Calculations on ZrO<sub>2</sub>:(Gd,F) in the polar Pca2₁ phase, 3.12% cation-site Gd and 1.56% anion-site F (zero stress, one Zr<sub>31</sub>GdO<sub>63</sub>F SQS supercell, best unconstrained minimum-energy path found for switching 32 f.u.) with r²SCAN+rVV10 (remark: not checked against measurements; its saddle is one of uniform reversal) yield a switching barrier of 39.3 meV per formula unit. With RPBE on r²SCAN geometries, we obtain for the N PKA in silicon nitride (β-Si<sub>3</sub>N<sub>4</sub>-type cell of 182 atoms at 0 K, single simulation with 15.7 eV transferred to an atom on a triad axis and bound to 3 Si atoms, momentum transfer ∥ [-0.17 -0.01 0.19 -1], 70° from the direction toward a bonded atom, along a line at a perpendicular distance of 1.2 Å from the N atom 3.8 Å in front) (remark: not checked against measurements) an energy stored in the relaxed damage of 7.76 eV. Calculations on magnesium interstitial in amorphous Ta<sub>36</sub>Si<sub>14</sub>N<sub>50</sub> (largest interstitial voids as initial sites, relaxed, arithmetic mean over sites) with PBEsol on r²SCAN geometries (remark: the same calculation in r2SCAN missed its lab check; a learned potential made the glass; some hops end in hardly any well; the glass settled further at some sites; single hops understate the barrier to diffusion) yield a barrier of the easiest single hop of 2.11 eV and a solution energy at the easiest hop's saddle (against bulk Mg) of 1.10 eV. Calculations on N<sub>2</sub> on the (10-11) surface of ruthenium with rev-vdW-DF2 yield a shortest bond from adsorbate N to surface Ru of 2.01 Å and a N-N bond length within the adsorbate of 1.28 Å. Calculations on the reaction Ta(HF)N* → TaN* + HF* on N-terminated ε-TaN(10-11) with harmonic transition-state theory on rev-vdW-DF2 (remark: this method missed its lab check on barriers; a reactant or product has no intact minimum) yield a log10 of the forward rate constant in s⁻¹ (200 °C) of 9.3, a log10 of the forward rate constant in s⁻¹ (300 °C) of 10.0 and a log10 of the forward rate constant in s⁻¹ (400 °C) of 10.4. With LAK on r²SCAN geometries, we obtain for an In atom (bonded to 5 O at 2.05 to 2.46 Å) in a-InGaZnO (In:Ga:Zn = 5:1:3) (undefected host, quenched structure no. 3) (remark: such values missed their lab check, which had only other elements; a learned potential made the glass) a quadrupole coupling C_Q of ¹¹⁵In of 223 MHz. With HSE06 ΔSCF on r²SCAN+rVV10 geometries, we obtain for a Br atom (bonded to Si of the surface; one of 2 alike) of reacted Br2 (split into 2 × Br (on Si)) on p(2×2) asymmetric-dimer reconstruction of clean Si(100) (coverage 0.85 × 10¹⁴ cm⁻²) (remark: not checked against measurements; other products may be lower) a core-level Br 3d5/2 binding-energy shift (relative to Br bonded to Br in gaseous Br2) of -3.36 eV. With r²SCAN on r²SCAN+rVV10 geometries, we obtain for the reaction Si-CH3 + HF → Si-F + CH4 of one molecule with one Si-CH3 bond in porous OSG (SiCOH) with CH3/Si = 2/3 (Si<sub>27</sub>C<sub>18</sub>O<sub>45</sub>H<sub>54</sub> cell) (attack at the Si of one SiO3C1 unit, 1.83 Å bond taken as typical, leaving C attached to 3 H and 1 Si at 110°, 110° and 112° to this bond) (remark: barely checked against measurements; the glass is a bond-switching model; probably about 0.2 eV too low, to judge by coupled cluster on molecules) a transition-state energy (relative to the free gas and the empty glass) of 1.51 eV and an activation barrier (from the molecule's lowest state beside the bond) of 1.86 eV.